We ran r2SCAN meta-GGA on the (10-11) face of BaZn$_2$Bi$_2$ in P-3m1 (10.8 Å film) and found that its mean distance to the closest neighbouring atom is 2.880 Å, its film thickness t from the outermost nuclear positions is 7.718 Å and its shortest nearest-neighbor distance is 2.646 Å. We ran r2SCAN meta-GGA on the (0 0 1) face of ScZr$_4$N$_4$ in I4/m (4.5 Å film) and found that its mean distance to the closest neighbouring atom is 2.186 Å, its film thickness t from the outermost nuclear positions is 2.388 Å and its shortest nearest-neighbor distance is 2.171 Å.